Simulation summary

At the PBE0-D3(BJ) level, the gas-phase reaction Cr(CO)5(PH3) → Cr(CO)4(PH3) + CO (remark: this method missed its lab check) shows an enthalpy of bond dissociation at 298 K of 187.1 kJ mol⁻¹ and a reaction entropy at a temperature of 298 K and a pressure of 1 bar of 171 J/(mol K).

According to HSE06 on r2SCAN geometries, a Zn atom (bonded to 5 O; 3.70 Å from the defect) at an O vacancy (charge 0; the missing O was bonded to 2 Ga and 1 Zn; nearest metals Zn at 1.5 Å, Ga at 1.6 Å, Ga at 2.3 Å, Ga at 2.5 Å and Ga at 3.4 Å) in a-In–Ga–Zn–O with cation ratio In:Ga:Zn = 2:1:1 (remark: such values missed their lab check; a learned potential made the glass) has a ⁶⁷Zn C_Q of -21.0 MHz.

According to DD-PBE0, interstitial O in amorphous In-Ga-Zn oxide (In:Ga:Zn = 1:4:1) (at a site where it rests at charge 0 as a peroxide ion, with O bonded to Ga at 1.89 Å, In at 2.11 Å, and O bonded to Ga at 1.94 Å, Zn at 2.10 Å, Fermi level at the conduction band minimum, against ½O2) (remark: a learned potential made the glass; not checked against measurements, and a related check on crystals missed; a single hole may be bound too weakly; one site in one model) has a formation energy of the defect in the -1 charge state of -0.61 eV.

At the harmonic transition-state theory on optB88-vdW//rev-vdW-DF2 level, the reaction SiH3SiHSiH3* → SiH3SiH* + SiH3* on Co/Si-terminated CoSi2(110) (remark: the same calculation in rev-vdW-DF2 missed its lab check on barriers; the barrier may be far too high, as the path may not begin at the reactant's lowest pose; no saddle, as the path falls straight to the products) shows a log10 of the reverse rate constant in s⁻¹ at 300 °C, per site at unit coverages of 4.3.

According to dielectric-dependent r2SCAN hybrid on r2SCAN geometries, C interstitial at the perfect screw dislocation in Si [Fd-3m] (Burgers vector 1/2⟨110⟩, line along ⟨110⟩, core structure: glide set, reconstructed with a double period, one defect per 15.4 Å of line) (remark: the same calculation in r2SCAN missed its lab check) has a binding energy to the dislocation in charge state 0 (positive = attractive) of 2.17 eV.

At the r2SCAN-D4//ωB97X-D3(BJ) level, gaseous Ru(allyl)I (name: (allyl)iodoruthenium) (remark: not checked against measurements; a ground state's spin is unsure) shows an adiabatic ionization potential of 7.70 eV.

According to HSE06 + Boltzmann transport with a constant mean free path, LuNi [Pnma] (r2SCAN-relaxed structure, b < c < a) (remark: not checked against measurements) has a transverse ordinary magnetoresistance Δρ/ρ_0 (three-axis mean, B × mean free path = 100 T·nm) of 0.96 %, a transverse ordinary magnetoresistance Δρ/ρ_0 (three-axis mean, B × mean free path = 1000 T·nm) of 31 %, a longitudinal orbital magnetoresistance Δρ/ρ at Bℓ = 100 T nm, averaged over three axes of 0.64 % and a longitudinal orbital magnetoresistance Δρ/ρ at Bℓ = 1000 T nm, averaged over three axes of 18 %.

According to rev-vdW-DF2, H_ads on free-standing monolayer puckered SnSe has a q at E_F = E_VBM + E_g/2 of 0.00 e.

At the rev-vdW-DF2 level, the decomposition of adsorbed Ni(CH3CH(CH3)NC(CH2)NCH(CH3)CH3) to an adsorbed Ni atom and adsorbed CH3CH(CH3)NC(CH2)NCH(CH3)CH3 on the Si-terminated (111) surface of NiSi2 (remark: this method puts whole depositions too far uphill) shows an energy change of the surface reaction, each species adsorbed on its own of -0.23 eV.

According to r2SCAN-D4/SMD//B3LYP-D4 with no outer waters, the aqueous conversion of [WO(C4H4O6)(OH)2(H2O)] (distorted octahedral, singlet, ligand bound by 1 alcohol O and 1 carboxyl O, protonated at alcohol O and carboxyl O) to [WO(C4H4O6)(OH)2] (octahedral, singlet, ligand bound by 1 alcohol O and 2 carboxyl O, protonated at alcohol O and carboxyl O) (balanced by liquid water; ligand, in any protonation state: L-tartrate) (remark: not checked against measurements) has a standard Gibbs free energy change at 25 °C of 3.0 kJ mol⁻¹.

At the rev-vdW-DF2//r2SCAN+rVV10 level, trimethylgallium adsorbed on a full inhibitor layer of (dimethylamino)trimethylsilane (bound by SiMe3(NMe2) → SiC5H14N* + ½ H2; 2.0 per nm²) on bare Mo(110) (1.54 nm² cell) (remark: not checked against measurements; it binds more strongly between the inhibitors) shows a molecular adsorption energy (negative if bound) of -0.35 eV.

At the r2SCAN + SOC + Boltzmann transport with a constant relaxation time level, Y3In5 [Cmcm] (r2SCAN-relaxed structure, b < a < c) (remark: the same calculation in r2SCAN missed its lab check on Hall coefficients for a constant mean free path; the mean Hall coefficient's sign depends on the scattering that is assumed) shows an ordinary low-field Hall coefficient R_H for B ∥ a at 295 K (negative for electrons) of -1.17 ×10⁻¹⁰ m³/C, a 295 K ordinary Hall coeff. (low field, B along b, − for electrons, + for holes) of -5.79 ×10⁻¹⁰ m³/C, a low-field ordinary Hall coefficient R_H at 295 K for B ∥ c of -5.47 ×10⁻¹⁰ m³/C and a direction-averaged ordinary low-field Hall coefficient R_H at 295 K (negative for electrons) of -4.15 ×10⁻¹⁰ m³/C.

At the DFT-HSE06 level, N_O in the Ru(0001)/a-SiO2/Ru(0001) stack with 1.1 excess O per nm² (distance to the outermost electrode plane 9.7 Å, interface 1, in am-SiO2, coordination 2 Si, sheet density 10.5×10¹³ cm⁻²) (remark: one site in one model; includes a false magnetism of the electrode) shows a defect charge state q at the Fermi level of the electrode of -1 e, a defect-induced gain in Bader electrons of the electrode of -0.62, a closest-neighbor bond length of the N atom, to Si of 1.7 Å and a Bader partial charge of N of -2.33 e.

At the transition-state theory on rev-vdW-DF2//r2SCAN+rVV10 level, the reaction SiH3(NiPr2) → SiH3* + NiPr2* (SiH3(NiPr2) = (diisopropylamino)silane) on clean (0001) facet of Ru (1.01 nm² slab cell, gas phase at 10 Pa) (remark: this method missed its lab check on sticking probabilities; a lower, reacted state exists; other bonds change too; with estimated vibrations) shows a common logarithm of the net per-site reaction rate in s⁻¹ at 150 °C, competition from other reactions ignored of 4.3, a common logarithm of the net per-site reaction rate in s⁻¹ at 250 °C, competition from other reactions ignored of 4.3, a common logarithm of the net per-site reaction rate in s⁻¹ at 350 °C, competition from other reactions ignored of 4.3 and a common logarithm of the net per-site reaction rate in s⁻¹ at 450 °C, competition from other reactions ignored of 4.2.

According to r2SCAN+rVV10, a substrate-free ZrO2 film with a thickness of 8 cation layers, cut parallel to the (101) plane of the polar Pca21 crystal (P along c, adsorption of 1 OH⁻ on the P+ surface and 1 H⁺ on the P− surface per 37 Å²) (remark: not checked against measurements) has a mean cation Bader charge Q_B in cation layer 7 from the positively polarised surface of 2.68 e and a mean cation Bader charge Q_B in cation layer 8 from the positively polarised surface of 2.61 e.

According to DFT-PBEsol, the point defect Sb_Ta in θ-TaN (remark: a doubtful electronic state; not checked against measurements) has a relaxation volume of 4.7 Å3, a slope of the defect formation energy versus biaxial strain in the (001) plane (tensile positive) of -88 meV/% and a strain derivative of the defect formation energy under uniaxial tension along [100] of -31 meV/%.

According to r2SCAN + T-matrix and Boltzmann transport, the point defect Ce_Al in wurtzite AlN (+1 charge state, excluding phonon scattering by free carriers, isotropic average) (remark: this method missed its lab check on dopants that give free carriers; the defect's scattering is probably a little low) has a k_L (300 K, defect conc. 1e17 cm⁻³) of 340 W/(m·K), a phonon heat conductivity for 1 × 10¹⁸ defects per cubic centimetre at room temperature of 318 W/(m·K), a lattice thermal conductivity κ_l (300 K, 1e19 defects/cm³) of 246 W/(m·K), a phononic thermal conductivity at room temperature with 1 × 10²⁰ defects per cubic centimeter of 109 W/(m·K) and a 300 K lattice thermal conductivity at a defect density of 1E21 cm-3 of 27.4 W/(m·K).

According to rev-vdW-DF2//r2SCAN+rVV10, a neutral In atom on Si's site in clean Si(001)-2x1 with its in-plane lattice constant changed by −1.5% (A = 2.29 nm² per surface cell) (remark: r2SCAN+rVV10 missed its lab check; may include the trapping of the dopant's carrier) has a segregation energy from the ninth to the top atomic layer, negative if favourable of -1.35 eV, an energy change on moving the atom from the ninth to the second layer of -0.84 eV, a ΔE(9→3) between dimer rows, negative when favorable of -0.53 eV, a ΔE(9→3) under a dimer row, negative when favorable of -0.82 eV, a segregation energy to the 4th atomic layer from the 9th, between the dimer rows (negative = energetically favored) of -0.35 eV and an E_seg(9→6), negative = favourable of -0.07 eV.

At the PBE0-D3(BJ)//ωB97X-D3(BJ) level, the gas-phase reaction Ru(C2H5)Cp(CO)2 + cyclo[OSiH2OSiH2OSiH2] → Ru(OSiH2OSiH2OSiH2CH2CH3)Cp(CO)2 (second reactant: a molecular model of a siloxane ring of three Si; surface modeled: silica) (remark: not checked against measurements; part of the path wasn't followed, so the barrier may be higher) shows an enthalpy barrier at 298 K with respect to the free reactants on the singlet potential energy surface of 239.3 kJ mol⁻¹.

According to DFT-r2SCAN, C [Fd-3m] (under equibiaxial tensile strain in the (100) plane, relaxed along the normal) has a strain energy E_s at biaxial strain ε = 12% of 479.8 meV atom⁻¹, a strain energy E_s at biaxial strain ε = 14% of 627.8 meV atom⁻¹, a strain energy E_s at biaxial strain ε = 16% of 788.2 meV atom⁻¹, a strain energy E_s at biaxial strain ε = 18% of 958.8 meV atom⁻¹, a strain energy E_s at biaxial strain ε = 20% of 1137.3 meV atom⁻¹ and a strain energy E_s at biaxial strain ε = 22% of 1321.9 meV atom⁻¹.

According to DFT-PBEsol, a 6-atom antimony nucleus on the clean monoclinic HfO2(-111) surface (not reacted with the substrate) (remark: the same calculation in r2SCAN+rVV10 missed its lab check; a larger cell may hold a lower, longer shape; the flat form isn't level) has an energy of the heaped or upright form less the flat-lying form of -1.07 eV.

According to r2SCAN with a full core hole, an O atom (of a hydroxyl; neighbours Ga at 1.87 Å (which has 4 O), Zn at 1.98 Å (4 O); H at 0.987 Å; 0.99 Å from the defect) at interstitial H (charge +1; as a hydroxyl; nearest metals Zn at 2.4 Å, Ga at 2.4 Å, In at 2.4 Å, Ga at 2.8 Å and In at 2.8 Å) in a-In–Ga–Zn–O with cation ratio In:Ga:Zn = 1:2:1 (broadening width 1 eV, energies corrected to reproduce the experimental peak in ZnO) (remark: such values missed their lab check; a learned potential made the glass) has an oxygen K-edge photoabsorption onset (defined by σ reaching 0.25 Mb) of 533.79 eV, a center of gravity of the O K-edge absorption from 528 to 548 eV of 539.56 eV, an O K-edge XANES peak energy (peak 1 of 2) of 537.7 eV and an E_peak (O K-edge XAS, 2nd of 2 peaks) of 541.6 eV.

At the PBEsol + a Boltzmann size-effect model level, MgCu2-type Al2Sc (orientation-averaged, single crystal, diffuse surface scattering (p = 0)) (remark: not checked against measurements; its bulk resistivity comes from a calculation that missed its lab check) shows an electrical resistivity at T = 295 K for a square cross-section interconnect line with 5 nm width of 46.2 μΩ cm, an electrical resistivity at T = 295 K for a square cross-section interconnect line with 10 nm width of 32.0 μΩ cm, an electrical resistivity at T = 295 K for a square cross-section interconnect line with 20 nm width of 24.9 μΩ cm and an electrical resistivity at T = 295 K for a square cross-section interconnect line with 50 nm width of 20.9 μΩ cm.

At the scalar-relativistic Hartree-Fock level, the Ar–Ar pair (neutral atoms, isolated) (lowest unrestricted SCF solution located) (remark: unlike r2SCAN's) shows a N_α − N_β at R = 0.3 Å of 0.00, a N_α − N_β at R = 0.7 Å of 6 and a N_α − N_β at R = 1.1 Å of 2.